At the DD-RSH-CAM level, Zn on Mo's site in 2H-MoSe2 (P63/mmc) shows a shortest Zn–Se bond length, q = +1 of 2.56 Å, a Δr(Zn) from the lattice site, q = +1 of 0.29 Å, a shortest Zn–Se bond length, q = 0 of 2.58 Å, a Δr(Zn) from the lattice site, q = 0 of 0.20 Å, a shortest Zn–Se bond length, q = -1 of 2.57 Å and a Δr(Zn) from the lattice site, q = -1 of 0.09 Å.
At the r2SCAN+rVV10 level, the reaction O-H* + RuCp2 → O-Ru(C5H5)* + CpH (RuCp2 = bis(cyclopentadienyl)ruthenium) at a full inhibitor layer of acetic acid (bound by AcOH + OH* → C2H3O2* + H2O; 0.7 per nm²) on SiOCH model surface of methylated a-SiO2 (2.8 Si-CH3/nm², 1.4 OH/nm²) (supercell area of 1.45 nm²) (remark: one patch of a glass that a learned potential made; the slab may have a lower form) shows a reacting H-C distance at the transition state of 1.34 Å, a reacting Ru-O distance at the transition state of 2.12 Å, a reacting O-H distance at the transition state of 1.27 Å, a shortest of 5 reacting Ru–C distances in the TS geometry of 2.17 Å and a d(Ru–C)_TS, longest of 5 reacting pairs of 3.08 Å.
At the HSE06 (partly with r2SCAN force constants) + T-matrix and Boltzmann transport level, an As_{Al} center in wurtzite aluminum nitride (defect charge q = 0, n_def = 1 × 10^20 cm^-3, orientation-averaged) (remark: the same calculation in r2SCAN missed its lab check) shows a drop in κ_lat at T = 300 K of 65 % and an increase in thermal resistivity at 300 K of 5.5 m K/kW.
According to PBEsol, an O_{P} center in 3C-gallium phosphide (charge state +1) has a d_O–Ga (3 nearest Ga) of 2.04 Å and an O–Ga distance (4th nearest Ga atom) of 3.07 Å.
According to ωB97M(2)//PBE0-D3(BJ), the gas-phase reaction Ni(MeCp)2 + H2O → Ni(MeCp)(OH) + MeCpH (remark: not checked against measurements; far from the other functionals; the barrier from the reactants' complex may be much higher) has a one-step activation enthalpy at 298 K relative to the separated reactants of 133.7 kJ mol⁻¹.
At the rev-vdW-DF2 level, the band of the Mo-Cl stretch of Cl bonded to Mo (mixed with the skeletal bend at Mo bonded to C, Cl and two O; one mode per cell) at the reacting site after the step C-H* + MoO2Cl2 → C-MoO2Cl* + HCl on diamond C(111):H surface (one H per top-layer C) (simulation cell of 0.9 nm²) (remark: the product may have lower forms) shows a mean internuclear distance r of the bonds taking part in the stretch of 2.289 Å.
At the ωB97M-V without VV10//ωB97X-D3(BJ) level, gaseous Co(EtCp)H (name: (ethylcyclopentadienyl)hydridocobalt) (remark: not checked against measurements) shows an average static electronic dipole polarizability of 15.8 Å^3.
At the r2SCAN level, an In atom (neighbours O at 2.03, 2.03, 2.08 and 2.12 Å; nearest metal Zn at 3.13 Å; 2.14 Å from the defect) at an O vacancy (charge +1; the missing O was bonded to 1 In and 3 Zn; nearest metals Zn at 1.7 Å, Zn at 1.9 Å, In at 2.1 Å, Zn at 2.5 Å and Ga at 3.6 Å) in amorphous 1:1:4 indium-gallium-zinc oxide (remark: a learned potential made the glass; it may ionize in a larger cell; this form is never the stable one in HSE06) shows an integrated s spin density within the atom's PAW sphere of 0.013 electrons, a p-orbital spin population in the atom's PAW sphere of 0.013 electrons and a d contribution to the atomic spin moment inside the PAW sphere of 0.009 electrons.
According to HSE06-D3//r2SCAN+rVV10, Al(iPr)3 adsorbed on hydroxylated α-Al2O3(0001), with 15.3 bridging OH per nm² (non-dissociative adsorption, θ = 0.73 nm⁻²) (remark: not checked against measurements) has an adsorbate binding energy Eb (more negative = stronger binding) of -1.74 eV.
According to PBE0-D3(BJ)//ωB97X-D3(BJ), the gas-phase dissociation TaF5(PH3) → TaF4(PH3) + F (remark: not checked against measurements) has a bond dissociation energy at 0 K of 6.03 eV.
At the PBEsol on r2SCAN geometries level, Mg on Al's site in Al3Sc (Pm-3m) (remark: not checked against measurements) shows a dissolution energy of Mg with elemental bulk Mg and Al as reference states of 0.50 eV.
According to harmonic transition-state theory on r2SCAN+rVV10//rev-vdW-DF2, the reaction Ti(C6H6)* → Ti(cyclo[CCHCHCHCHCH])* + H* on Al-terminated γ-TiAl(110) (remark: the same calculation in rev-vdW-DF2 missed its lab check on barriers; the slab's lower magnetic state isn't used) has a log10 kb (s⁻¹ per site, unit coverages) at 300 °C of 0.3.